crystal, symmetry, theory, result
PbS3, P21/m, r2SCAN+rVV10, Pb 6s electron count per atom (filled states) 1.9; centre of gravity of the occupied Pb 6s states with respect to the top of the valence band -7.15 eV; Pb 6p electron count per atom (filled states) 1.7; S 3p electron count per atom (filled states) 4.2; centre of gravity of the occupied S 3p states with respect to the top of the valence band -3.53 eV
triclinic Ge12P3PdSi16, "P1, triclinic", DFT (r2SCAN), Si 3p electron count per atom (filled states) 2.7; normalized first moment of the occupied Si 3p projected density of states about EF -4.55 eV; P 3p electron count per atom (filled states) 3.5; normalized first moment of the occupied P 3p projected density of states about EF -5.16 eV
triclinic C28H18N6O10Zn2, "P-1, triclinic", r2SCAN+rVV10, N 2p electron count per atom (filled states) 3.4; centre of gravity of the occupied N 2p states with respect to the top of the valence band -5.38 eV; H 1s electron count per atom (filled states) 0.7; centre of gravity of the occupied H 1s states with respect to the top of the valence band -6.24 eV
orthorhombic CClGd2N3, "Cmmm, orthorhombic", DFT (r2SCAN), Gd 5d electron count per atom (filled states) 1.4; centre of gravity of the occupied Gd 5d states with respect to the top of the valence band -3.17 eV; Gd 4f electron count per atom (filled states) 7.1; centre of gravity of the occupied Gd 4f states with respect to the top of the valence band -3.86 eV; C 2p electron count per atom (filled states) 1.9; centre of gravity of the occupied C 2p states with respect to the top of the valence band -6.17 eV
C14H16N2O2, P21, r2SCAN+rVV10, C 2p electron count per atom (filled states) 2.7; centre of gravity of the occupied C 2p states with respect to the top of the valence band -5.47 eV; H 1s electron count per atom (filled states) 0.7; centre of gravity of the occupied H 1s states with respect to the top of the valence band -5.70 eV; O 2p electron count per atom (filled states) 4.3; centre of gravity of the occupied O 2p states with respect to the top of the valence band -4.69 eV
orthorhombic GaSe3V, "Pnma, orthorhombic", DFT (r2SCAN), Ga 4s electron count per atom (filled states) 1.0; centre of gravity of the occupied Ga 4s states with respect to the top of the valence band -7.48 eV; Ga 4p electron count per atom (filled states) 1.7; V 3d electron count per atom (filled states) 3.6; centre of gravity of the occupied V 3d states with respect to the top of the valence band -1.59 eV; Se 4p electron count per atom (filled states) 4.5
Ti3Ru2Sn3, P-62m, DFT (r2SCAN), Ti 3d electron count per atom (filled states) 2.9; normalized first moment of the occupied Ti 3d projected density of states about EF -2.18 eV; Ru 4d electron count per atom (filled states) 7.5; normalized first moment of the occupied Ru 4d projected density of states about EF -2.55 eV; Sn 5s electron count per atom (filled states) 1.4; normalized first moment of the occupied Sn 5s projected density of states about EF -8.19 eV
hexagonal In3LaPt2, "P6/mmm, hexagonal", DFT (r2SCAN), In 5s electron count per atom (filled states) 1.0; normalized first moment of the occupied In 5s projected density of states about EF -6.40 eV; In 5p electron count per atom (filled states) 2.2; normalized first moment of the occupied In 5p projected density of states about EF -3.44 eV